Calculated properties

Compound & Symmetry & System & Functional & Mean atomic volume [Å3/atom] \\
\hline
PbHfBa2O6 & #123 & +2.4% uniaxial deformation along [001] & DFT-PBE & 15.8 \\
GaIn3Se2S2 & #156 & - & PBE+D3(BJ) & 26.6 \\